Computed values

* perovskite SrZrO3 with 4 Hf for Zr in 8 formula units, one quasi-random cell, stress-free: GGA-PBEsol (remark: not checked against measurements) energy relative to 0.5 perovskite SrZrO3 + 0.5 perovskite SrHfO3 0.8 meV per formula unit